First-principles data

Calculations on the reaction Si-C + CH3OH → Si-OCH3 + H-C of one molecule with one Si-C bond in H-containing amorphous SiBCN (8 at.% H, simulated as Si<sub>28</sub>B<sub>24</sub>N<sub>54</sub>C<sub>8</sub>H<sub>10</sub>) (at one 1.93 Å bond picked for a low transition state, with the attacked Si bonded to 3 N and 1 C, and the leaving C to 2 B and 2 Si at angles of 95°, 112° and 129° to the bond, in the product) with r2SCAN+rVV10 (remark: the glass is a bond-switching model; other bonds change too) yield a Bader effective charge of the Si being attacked of 3.13 e, a Bader charge of the leaving carbon of -2.07 e, a Bader charge of the oxygen from the molecule of -1.41 e and a Bader charge q(H) of the transferred atom of 0.12 e.
Calculations on the reaction Si-O + H2S → Si-SH + H-O of one molecule with one Si-O bond in amorphous Si2N2O (at one 1.63 Å bond picked for a low transition state and for a low product, with the attacked Si bonded to 3 O and 1 N, and the leaving O to 2 Si at an angle of 120° to the bond, in the product) with r2SCAN+rVV10 (remark: a learned potential made the glass; the attacked bond doesn't fully break) yield a Bader effective charge of the Si being attacked of 3.10 e, a Bader charge of the leaving oxygen of -1.58 e, a Bader charge of the sulfur from the molecule of -0.61 e and a Bader charge q(H) of the transferred atom of 0.68 e.